DFT results

vdW-DF-C09 run on TiCo4Ir (F-43m) (remark: doubtful: it includes the strain energy of another functional's geometry) finished: enthalpy of formation = -0.25 eV atom⁻¹
rev-vdW-DF2 run on rhombohedral Ga5B2N5P2 (R3m, no. 160), using the Al5B2N5P2 cell parameters finished: density of states within about 0.4 eV of the Fermi energy = 0.248 states/eV per atom